Task: estimate the HSE06 on r2SCAN geometries result for an In atom (bonded to 5 O at 2.10 to 2.33 Å) in amorphous In-Zn oxide (In:Zn = 5:1) (defect-free, quenched sample 1) (remark: such values missed their lab check, which had only other elements; a learned potential made the glass).
Answer: quadrupole coupling constant C_Q of ¹¹⁵In -296 MHz

Task: estimate the DFT-r2SCAN result for an In atom (bonded to 5 O and 1 H; to 6 O without the defect; 1.98 Å from the defect) at an O vacancy holding two H (charge 0; as two H on metals; the missing O was bonded to 2 In and 2 Ga; nearest metals Ga at 1.8 Å, In at 2.1 Å, Ga at 2.4 Å, In at 2.5 Å and In at 3.6 Å) in amorphous InGaZnO4 (cooled at 270 K/ps) (remark: such values missed their lab check, which had only other elements; a learned potential made the glass; the sign means little, as η is near 1).
Answer: quadrupole coupling constant C_Q of ¹¹⁵In -133 MHz and quadrupolar asymmetry 0.93

Q: What does LAK on r2SCAN geometries give for an In atom (neighbours O at 2.07, 2.09, 2.12, 2.15, 2.33 and 2.39 Å; nearest metal In at 3.33 Å; 2.85 Å from the defect) at interstitial H (charge +1; as a hydroxyl; nearest metals In at 2.6 Å, In at 2.8 Å, In at 2.8 Å, In at 3.0 Å and Ga at 3.1 Å) in amorphous indium gallium zinc oxide with an atomic ratio of In:Ga:Zn = 2:1:1 (remark: such values missed their lab check, which had only other elements; a learned potential made the glass)?
A: The quadrupole coupling constant C_Q of ¹¹⁵In is 292 MHz and the quadrupolar asymmetry is 0.12.

Task: estimate the DFT-r2SCAN result for an In atom (bonded to 5 O at 2.06 to 2.21 Å) in amorphous In-Ga-Zn oxide (In:Ga:Zn = 4:1:1) (defect-free, quenched sample 4) (remark: such values missed their lab check, which had only other elements; a learned potential made the glass).
Answer: quadrupole coupling constant C_Q of ¹¹⁵In 54 MHz and quadrupolar asymmetry 0.47

Task: estimate the LAK on r2SCAN geometries result for an In atom (bonded to 5 O; to 6 O without the defect; 2.31 Å from the defect) at an O vacancy (charge +2; the missing O was bonded to 2 In and 1 Zn; nearest metals In at 2.3 Å, Zn at 2.3 Å, In at 2.7 Å, Zn at 2.8 Å and Zn at 2.9 Å) in amorphous In-Zn oxide (In:Zn = 1:3) (remark: such values missed their lab check, which had only other elements; a learned potential made the glass).
Answer: quadrupole coupling constant C_Q of ¹¹⁵In -264 MHz

Q: What does LAK on r2SCAN geometries give for an In atom (with a share of the trapped electrons; neighbours O at 2.08, 2.17, 2.22 and 2.25 Å; nearest metal In at 3.04 Å; 1.56 Å from the defect) at an O vacancy (charge 0; the missing O was bonded to 4 In; nearest metals In at 1.6 Å, In at 1.8 Å, In at 2.4 Å, In at 2.5 Å and In at 3.7 Å) in amorphous In2O3 (remark: such values missed their lab check, which had only other elements; a learned potential made the glass)?
A: The quadrupole coupling constant C_Q of ¹¹⁵In is -169 MHz and the quadrupolar asymmetry is 0.21.

Task: estimate the HSE06 on r2SCAN geometries result for an In atom (bonded to 6 O; 3.37 Å from the defect) at interstitial H (charge +1; as a hydroxyl; nearest metals In at 2.3 Å, In at 2.5 Å, In at 2.6 Å, Ga at 2.6 Å and In at 3.2 Å) in amorphous indium gallium zinc oxide with an atomic ratio of In:Ga:Zn = 5:1:3 (remark: such values missed their lab check, which had only other elements; a learned potential made the glass).
Answer: quadrupole coupling constant C_Q of ¹¹⁵In 171 MHz

Task: estimate the HSE06 on r2SCAN geometries result for an In atom (with a share of the trapped electrons; neighbours O at 2.09, 2.30 and 2.31 Å; nearest metal Zn at 2.66 Å; 1.48 Å from the defect) at an O vacancy (charge 0; the missing O was bonded to 2 In and 2 Zn; nearest metals In at 1.5 Å, Zn at 1.9 Å, In at 2.6 Å, Zn at 3.0 Å and Zn at 3.0 Å) in non-crystalline In-Zn oxide of metal composition In:Zn = 1:2 (remark: such values missed their lab check, which had only other elements; a learned potential made the glass).
Answer: quadrupole coupling constant C_Q of ¹¹⁵In -485 MHz and quadrupolar asymmetry 0.78

Task: estimate the DFT-r2SCAN result for an In atom (bonded to 6 O at 2.07 to 2.39 Å) in amorphous indium gallium zinc oxide with an atomic ratio of In:Ga:Zn = 3:1:2 (defect-free, quenched sample 5) (remark: such values missed their lab check, which had only other elements; a learned potential made the glass).
Answer: quadrupole coupling constant C_Q of ¹¹⁵In -229 MHz and quadrupolar asymmetry 0.23

Q: What does LAK on r2SCAN geometries give for an In atom (neighbours O at 2.08, 2.10, 2.14, 2.16 and 2.25 Å; nearest metal In at 3.16 Å; 2.79 Å from the defect) at interstitial H (charge +1; as a hydroxyl; nearest metals Zn at 2.4 Å, In at 2.8 Å, Zn at 2.8 Å, Zn at 2.8 Å and In at 2.9 Å) in amorphous In-Zn oxide (In:Zn = 1:5) (remark: such values missed their lab check, which had only other elements; a learned potential made the glass; includes a lasting rearrangement of the glass)?
A: The quadrupole coupling constant C_Q of ¹¹⁵In is -223 MHz and the quadrupolar asymmetry is 0.30.

Q: What does HSE06 on r2SCAN geometries give for an In atom (bonded to 6 O; 3.87 Å from the defect) at interstitial H (charge -1; as a hydroxyl; nearest metals In at 2.6 Å, In at 2.6 Å, In at 3.2 Å, Ga at 3.3 Å and Zn at 3.7 Å) in amorphous indium gallium zinc oxide with an atomic ratio of In:Ga:Zn = 3:1:1 (remark: such values missed their lab check, which had only other elements; a learned potential made the glass; metals trap two of the electrons, and in HSE06 such forms are almost never as stable as charge +1)?
A: The quadrupole coupling constant C_Q of ¹¹⁵In is -210 MHz.

Task: estimate the LAK on r2SCAN geometries result for an In atom (bonded to 6 O; 3.88 Å from the defect) at an O vacancy (charge +2; the missing O was bonded to 2 Ga and 1 Zn; nearest metals Zn at 1.6 Å, Ga at 2.4 Å, Ga at 2.7 Å, Zn at 3.5 Å and Ga at 3.5 Å) in amorphous indium gallium zinc oxide with an atomic ratio of In:Ga:Zn = 2:3:1 (remark: such values missed their lab check, which had only other elements; a learned potential made the glass).
Answer: quadrupole coupling constant C_Q of ¹¹⁵In -226 MHz

Task: estimate the DFT-r2SCAN result for an In atom (with a share of the trapped electrons; neighbours O at 2.19, 2.20, 2.30, 2.32 and 2.32 Å; nearest metal In at 3.04 Å; 2.42 Å from the defect) at interstitial H (charge -1; as a hydroxyl; nearest metals In at 2.3 Å, Zn at 2.3 Å, In at 2.4 Å, In at 2.5 Å and In at 2.9 Å) in non-crystalline In-Zn oxide of metal composition In:Zn = 2:1 (remark: such values missed their lab check, which had only other elements; a learned potential made the glass; it may ionize in a larger cell; metals trap two of the electrons, and in HSE06 such forms are almost never as stable as charge +1; includes a lasting rearrangement of the glass; the sign means little, as η is near 1).
Answer: quadrupole coupling constant C_Q of ¹¹⁵In 152 MHz and quadrupolar asymmetry 0.81

Task: estimate the DFT-r2SCAN result for an In atom (bonded to 5 O at 2.05 to 2.13 Å) in non-crystalline In-Ga oxide of metal composition In:Ga = 2:1 (defect-free, quenched sample 2) (remark: such values missed their lab check, which had only other elements; a learned potential made the glass).
Answer: quadrupole coupling constant C_Q of ¹¹⁵In 250 MHz and quadrupolar asymmetry 0.60

Task: estimate the DFT-r2SCAN result for an In atom (bonded to 5 O at 2.05 to 2.59 Å) in non-crystalline In-Zn oxide of metal composition In:Zn = 1:1 (defect-free, quenched sample 2) (remark: such values missed their lab check, which had only other elements; a learned potential made the glass).
Answer: quadrupole coupling constant C_Q of ¹¹⁵In -202 MHz and quadrupolar asymmetry 0.76

Task: estimate the LAK on r2SCAN geometries result for an In atom (with a share of the trapped electrons; neighbours O at 2.08, 2.20 and 2.32 Å; nearest metal Zn at 2.61 Å; 1.65 Å from the defect) at an O vacancy (charge 0; the missing O was bonded to 2 In and 2 Zn; nearest metals Zn at 1.6 Å, In at 1.7 Å, In at 2.4 Å, Zn at 2.4 Å and Zn at 3.7 Å) in amorphous indium gallium zinc oxide with an atomic ratio of In:Ga:Zn = 2:1:3 (remark: such values missed their lab check, which had only other elements; a learned potential made the glass).
Answer: quadrupole coupling constant C_Q of ¹¹⁵In -461 MHz and quadrupolar asymmetry 0.27

Q: What does LAK on r2SCAN geometries give for an In atom (bonded to 4 O; to 5 O without the defect; 3.95 Å from the defect) at interstitial H (charge -1; as H on metal; nearest metals Zn at 1.6 Å, In at 2.1 Å, Zn at 2.5 Å, Ga at 2.5 Å and Zn at 3.2 Å) in amorphous In-Ga-Zn oxide (In:Ga:Zn = 2:1:2) (remark: such values missed their lab check, which had only other elements; a learned potential made the glass; usually not the lowest form at this charge; includes a lasting rearrangement of the glass)?
A: The quadrupole coupling constant C_Q of ¹¹⁵In is 261 MHz.

Q: What does DFT-r2SCAN give for an In atom (bonded to 5 O; 3.90 Å from the defect) at interstitial H (charge +1; as a hydroxyl; nearest metals Zn at 2.5 Å, Zn at 2.6 Å, In at 2.7 Å, In at 2.8 Å and Ga at 2.9 Å) in amorphous indium gallium zinc oxide with an atomic ratio of In:Ga:Zn = 1:1:2 (remark: such values missed their lab check, which had only other elements; a learned potential made the glass; includes a lasting rearrangement of the glass)?
A: The quadrupole coupling constant C_Q of ¹¹⁵In is 243 MHz and the quadrupolar asymmetry is 0.63.

Task: estimate the HSE06 on r2SCAN geometries result for an In atom (bonded to 6 O; 3.40 Å from the defect) at interstitial H (charge -1; as H on metal; nearest metals In at 1.8 Å, In at 2.1 Å, In at 2.9 Å, In at 2.9 Å and In at 3.2 Å) in amorphous indium gallium zinc oxide with an atomic ratio of In:Ga:Zn = 10:1:1 (remark: such values missed their lab check, which had only other elements; a learned potential made the glass; usually not the lowest form at this charge).
Answer: quadrupole coupling constant C_Q of ¹¹⁵In 171 MHz

Task: estimate the LAK on r2SCAN geometries result for an In atom (bonded to 6 O; 3.21 Å from the defect) at interstitial H (charge -1; as a hydroxyl; nearest metals Ga at 2.5 Å, Ga at 2.5 Å, In at 2.5 Å, In at 2.6 Å and In at 2.7 Å) in amorphous In-Ga oxide (In:Ga = 3:1) (remark: such values missed their lab check, which had only other elements; a learned potential made the glass; metals trap two of the electrons, and in HSE06 such forms are almost never as stable as charge +1).
Answer: quadrupole coupling constant C_Q of ¹¹⁵In 231 MHz

Task: estimate the DFT-r2SCAN result for an In atom (bonded to 6 O; 2.70 Å from the defect) at interstitial H (charge -1; as H on metal; nearest metals Ga at 1.6 Å, Zn at 2.0 Å, In at 2.7 Å, Zn at 3.0 Å and Zn at 3.3 Å) in amorphous In-Ga-Zn oxide (In:Ga:Zn = 4:2:3) (remark: such values missed their lab check, which had only other elements; a learned potential made the glass; usually not the lowest form at this charge).
Answer: quadrupole coupling constant C_Q of ¹¹⁵In 227 MHz and quadrupolar asymmetry 0.78